near-interface H-decorated N_C defect in the polar-face SiO₂/4H-SiC stack, 3.9 Å into the 4H-SiC from interface 1, the Si face, (0001), of 4H-SiC against SiO2 by HISS (remark: one site in one model; a metastable level in HSE06; the passivant doesn't stay bonded at the defect; the same calculation in HSE06 missed its lab check) => +1/0 trap level above the valence band edge of 4H-SiC 0.88 eV